DFT results

At the HSE06+D3 level, C4H4O2 (space group P21) (at 0.5 GPa) shows a calculated Eg^dir of 4.989 eV.
At the PET-MAD-S 1.6 (machine-learned potential) level, Mg₆RhPt₅ (space group Cmmm) shows a K0 of 115 GPa.